Q: What does r²SCAN+D4 give for LiH (space group Fm-3m)?
A: The highest vibrational frequency at Γ including longitudinal-transverse optical splitting is 1128 cm^-1 and the ν_LO(Γ) is 1128 cm^-1.
Measurements on it find a zone-centre LO phonon of 1120 cm⁻¹ (NaCl type, infrared reflectivity oscillator fit).

Q: What does r²SCAN0 give for 3R-CuInO2?
A: The highest vibrational frequency at Γ including longitudinal-transverse optical splitting is 747 cm^-1.

Task: estimate the RPBE result for ZrSiS (space group P4/nmm, no. 129) (remark: the same as without the splitting, since it is a metal in RPBE).
Answer: highest vibrational frequency at Γ including longitudinal-transverse optical splitting 334 cm^-1

Task: estimate the r²SCAN result for orthorhombic SrBi2Nb2O9.
Answer: highest vibrational frequency at Γ including longitudinal-transverse optical splitting 885 cm^-1

Task: estimate the PBEsol+U result for NaCl-type TmTe (4f electrons treated as valence).
Answer: highest vibrational frequency at Γ including longitudinal-transverse optical splitting 141 cm^-1 and ν_LO(Γ) 141 cm^-1
Experiment gives it a zone-centre LO phonon of 146 cm⁻¹ (IR reflectivity).

Task: estimate the PBE0 result for cryolite-type K3YF6 (space group P2_1/c, no. 14).
Answer: highest vibrational frequency at Γ including longitudinal-transverse optical splitting 464 cm^-1

Task: estimate the RPBE result for WOCl4 (space group I4, no. 79).
Answer: highest vibrational frequency at Γ including longitudinal-transverse optical splitting 1009 cm^-1

Q: What does B3LYP give for scheelite-type BaWO4 (space group I41/a)?
A: The highest vibrational frequency at Γ including longitudinal-transverse optical splitting is 937 cm^-1.

Task: estimate the r²SCAN+rVV10 result for zinc-blende ZnSe (space group F-43m).
Answer: highest vibrational frequency at Γ including longitudinal-transverse optical splitting 252 cm^-1 and ν_LO(Γ) 252 cm^-1
In experiments on it, the zone-centre LO phonon is 253 cm⁻¹ (Raman scattering).

Task: estimate the LAK result for diamond-cubic Ge (space group Fd-3m) (remark: the same as without the splitting, since it has no polar mode).
Answer: highest vibrational frequency at Γ including longitudinal-transverse optical splitting 298 cm^-1
As measured, it has a zone-centre LO phonon of 302.6 cm⁻¹.

Q: What does HSE06+D3 give for NaCl-type SrS?
A: The highest vibrational frequency at Γ including longitudinal-transverse optical splitting is 302 cm^-1 and the ν_LO(Γ) is 302 cm^-1.
In the lab, it shows a zone-centre LO phonon of 282 cm⁻¹.

Task: estimate the PBE+D3 result for chalcopyrite CuFeS2 (remark: D3 may have made this false; the same as without the splitting, since it is a metal in PBE+D3).
Answer: highest vibrational frequency at Γ including longitudinal-transverse optical splitting 385 cm^-1